First-principles data

## As1 N1 V3 (space group Cmcm, no. 63)
r2SCAN results
formation energy per atom: -0.86 eV/atom

## Al1 In2 N4 Sc1 (space group R3m, no. 160)
WC results
effective mass of electrons: 0.37 m_0

## 1T-TiS2 (space group P-3m1), Hf substituting for Ti, 1 in 9
GW (G₀W₀@HSE06) results
theoretical widest band gap in the vicinity of the Fermi level: 0.970 eV
theoretical electronic gap between occupied and empty levels: 0.970 eV
experimental value: undoped TiS2 (1T, P-3m1): band gap 0.17 eV

## Br6 Fr2 Sc1 Tl1 (space group Fm-3m, no. 225), I-on-Br substitution (I_Br), 1 in 24
PET-MAD-S 1.6 (machine-learned potential) results
substitutional energy: 0.65 eV

## BaBPO5 (space group P3121), F substituting for O (next to 1 B and 1 P), 1 in 15
HSE06 results
theoretical widest band gap in the vicinity of the Fermi level: 3.783 eV
theoretical electronic gap between occupied and empty levels: 2.814 eV
net μ_spin per cell: 1 Bohr magnetons
maximum local spin moment: 0.315 Bohr magnetons

## Ag1 Cl6 Rb2 Rh1 (space group Fm-3m, no. 225), (110) facet, 14.0 Å film
HSE06 results
theoretical band-gap energy: 1.80 eV

## Co1 Fe1 Ga1 Ti1 (space group F-43m, no. 216)
MACE-MPA-0 (machine-learned potential) results
atomic volume: 12.3 Å³ per atom

## Al5 Co4 Ta1 (space group P4/mmm, no. 123), (101) facet, 11.1 Å film
r2SCAN results
workfunction: 4.00 eV

## Cd3 Te7 Zn4 (space group P1, no. 1), neutral Cd vacancy defect (Vac_Cd) (site 3 of 3), 42-atom cell
r2SCAN results
mean outward relaxation of the nearest neighbours around the defect: -0.222 Å
maximum change in position of a host atom: 0.250 Å

## Y2Au2In (space group P4/mbm), neutral Y interstitial, 30-atom cell, from the pure elements
r²SCAN+SOC results
E_f: 1.51 eV

## Ga2 N1 Ta3 (space group P4₁32, no. 213), (001) facet, 5.2 Å film
PET-MAD-S 1.6 (machine-learned potential) results
E_surf: 2.46 J/m²

## In1 Pd7 (space group Fm-3m, no. 225), Ga-on-In substitution (Ga_In), 1 in 4
MS-B86bl results
mean density of states in a window of roughly ±0.4 eV centred on EF: 1.161 states/eV per atom

## wurtzite indium arsenide (space group P6₃mc, no. 186), Ta-on-In substitution (Ta_In), 4.17% Ta
r2SCAN results
cell parameter a: 4.308 Å
lattice parameter c: 7.085 Å
average nearest-neighbor distance at the 4-coordinate dopant site: 2.539 Å
relative change in mean atomic volume: -0.059 %

## Ca2Zn4InGa3 (space group C222)
optB88-vdW results
mean density of states in a window of roughly ±0.4 eV centred on EF: 0.336 states/eV per atom

## HfRhSi (space group Pnma), (100) surface, 12.9 Å film
r2SCAN results
workfunction: 2.98 eV

## ScNbCo2 (space group P4/mmm), (110) surface, 8.6 Å film
PBEsol+DMFT results
highest long-lived on-site d-electron moment in the paramagnetic (PM) phase: 0.356 Bohr magnetons
maximum instantaneous local moment of a d shell: 1.781 Bohr magnetons
quasiparticle mass enhancement factor m*/mb: 1.407